Task: estimate the rev-vdW-DF2 result for a (001) slab of karrooite (Ti2MgO5) (15.2 Å film) (remark: doubtful: it includes the strain energy of another functional's geometry).
Answer: surface energy γ 1.34 J/m²

Task: estimate the DFT (PBEsol) result for the anti-CdCl2-type Cs2O (11-20) surface (10.3 Å film).
Answer: surface energy γ 0.21 J/m²